Simulation summary

## Sr$_{2}$ZnAs$_{2}$ (strontium zinc arsenide) (Cmc2$_{1}$)
r²SCAN+rVV10 results
zz component of the Zn electric-field-gradient tensor in its principal axis system: -2.93 ×10²¹ V/m²
quadrupole asymmetry parameter for zinc: 0.79
magnitude of e²qQ/h at the Zn site: 8.65 MHz
highest NQR transition frequency for Zn: 2.37 MHz

## Y$_{3}$Ga$_{4}$Si$_{2}$ (yttrium gallium silicide) (C2/m)
r²SCAN results
average interband dielectric loss factor ε″ over the 800–2500 nm band: 17

## C$_{7}$H$_{11}$Cl$_{3}$O (P$\bar{1}$)
HSE results
theoretical energy gap: 4.99 eV

## intermetallic La$_{3}$CoIn (R$\bar{3}$c)
r²SCAN results
formation enthalpy: -0.30 eV per atom

## Sr(SH)Br (P63mc)
r²SCAN+rVV10 results
average electron effective mass: 0.66 m_0

## TaNb4Sn (C2/m)
r²SCAN results
ε′(633 nm): 1.6
dielectric loss factor ε″ at 633 nm wavelength: 25

## V$_{4}$O$_{3}$F$_{9}$ (P1)
r²SCAN+U results
electron effective mass m$_{e}$* along the b direction: 3.0 m_0

## LaMg2Al (Cmcm)
r²SCAN results
bulk modulus: 47 GPa

## IrNbO6Sr2 (C2/m), 193Ir Mössbauer spectroscopy
r²SCAN results
Ir IS vs. Ir metal: -2.00 mm/s

## C$_{26}$H$_{18}$N$_{6}$PtS$_{4}$ (P$\bar{1}$)
r²SCAN+rVV10 results
average Bader volume of Pt: 22.9 Å3
average Bader volume of C: 10.2 Å3
average Bader volume of N: 18.2 Å3
average Bader volume of H: 6.0 Å3
average Bader volume of S: 27.2 Å3

## Cs$_{3}$LiI$_{4}$ (cesium lithium iodide) (Cmcm)
r²SCAN+rVV10 results
theoretical direct band gap with SOC: 4.10 eV

## Ti12NiZn3 (P4/mmm)
r²SCAN results
d$_{NN}$(Ti–Ni): 2.75 Å
shortest Ti–Ti distance: 2.75 Å
d$_{NN}$(Ti–Zn): 2.83 Å

## Cu2ZnSnS4 (P-42c)
HSE results
theoretical energy gap: 1.29 eV

## intermetallic SrLaZn$_{4}$ (Imm2)
r²SCAN results
optical reflectivity R at 450 nm: 59 %
optical reflectivity R at 550 nm: 62 %
optical reflectivity R at 633 nm: 64 %
optical reflectivity R at 650 nm: 65 %

## CrZrTaO$_{6}$ (chromium zirconium tantalum oxide) (P4$_{2}$nm)
r²SCAN+U results
bulk modulus: 225 GPa

## intermetallic BaZn$_{2}$ (Imma)
r²SCAN results
ε$_{2}$ at 3 eV excluding the intraband (Drude) term: 11
ε$_{2}$ at 5 eV excluding the intraband (Drude) term: 3.8

## Rb$_{2}$NbSBr$_{5}$ (I4mm)
r²SCAN+rVV10 shifted to the HSE06 gap results
long-wavelength limit of the optical refractive index n$_{∞}$: 2.09
high-frequency dielectric constant: 4.39
589 nm refractive index: 2.26
optical birefringence (λ → ∞): 0.086
optical anisotropy Δn (589 nm): 0.075
optical absorption edge at 1 μm⁻¹ (direct transitions only): 2.68 eV

## intermetallic TaNi$_{2}$Pt (Cmcm)
r²SCAN results
ε′(633 nm): 13
dielectric loss factor ε″ at 633 nm wavelength: 32

## Rb$_{3}$Cu$_{8}$S$_{6}$ (rubidium copper sulfide) (C2/m)
r²SCAN results
optical reflectivity R at 450 nm: 26 %
optical reflectivity R at 550 nm: 22 %
optical reflectivity R at 633 nm: 21 %
optical reflectivity R at 650 nm: 21 %

## LiPbUCl$_{6}$ (lithium lead uranium chloride) (P$\bar{3}$1c)
r²SCAN+U shifted to the HSE06 gap results
theoretical absorption edge offset above E$_{g}$: 0.05 eV
optical absorption edge at 10 μm⁻¹ (direct transitions only): 2.84 eV
α$_{dir}$(589 nm): 0.00 per μm
ideal solar cell efficiency for a 0.5 μm thick absorber with direct absorption only: 9.7 %

## C$_{6}$H$_{11}$Cl$_{3}$O$_{2}$ (P2$_{1}$)
r²SCAN+rVV10 results
⟨q$_{Bader}$⟩(C): 0.23 e
⟨q$_{Bader}$⟩(H): 0.17 e
⟨q$_{Bader}$⟩(O): -1.19 e
⟨q$_{Bader}$⟩(Cl): -0.29 e

## Mg7Ni2In2 (Immm)
r²SCAN results
bare conduction-electron plasma energy E$_{p}$: 5.66 eV
unscreened plasma energy (minimum over polarisation directions): 5.30 eV
lowest volume plasmon energy E$_{p}$: 11.94 eV
plasmonic figure of merit −ε′/ε″ at 633 nm: 0.21
absorptance averaged over the solar spectrum in the opaque limit: 31 %
T$_{vis}$ of a 10 nm film: 14 %

## intermetallic BaAu$_{2}$ (I4$_{1}$/amd)
r²SCAN results
theoretical energy gap: 0.00 eV

## LaBi2RuO8 (Cmmm)
r²SCAN results
density ρ: 7.09 g/cc